When a lone Re adatom on an octahedrally coordinated (1T) ZrS2 monolayer is calculated with r²SCAN+rVV10, the distance to the nearest S atom (at its lowest site) is 2.27 Å, the height above the clean surface's outermost atom (at its lowest site) is 0.56 Å, the Bader charge (at its lowest site) is 0.43 e and the magnitude of its Hirshfeld spin moment (at its lowest site) is 0.77 μB.